B$_2$Co$_3$Sm in P6/mmm, ε_[0001] = -2.4%, uniaxial / PBEsol+SOC / density of states within about 0.2 eV of the Fermi level 1.756 states/eV per atom / largest spin moment on one atom 5.247 μB / largest orbital moment on one atom, in size 2.174 μB